Simulation summary

Compound  System  Functional  Remark  ETS relative to the separated reactants [eV]  Ea from the adsorbed state [eV]  Reaction energy from the separated reactants to the adsorbed products [eV]
clean (0001) surface of ruthenium  reaction [C4H7O]* + Hf(NEtMe)4 → NEtMe* + [C4H7O]Hf(NEtMe)3* (Hf(NEtMe)4 = tetrakis(ethylmethylamido)hafnium) at a full inhibitor layer of butanal (bound by butanal → C4H7O* + ½ H2; 3.8 per nm²), less one molecule per cell,, supercell area of 1.57 nm²  r2SCAN+rVV10  not checked against measurements  -0.13  1.08  -1.46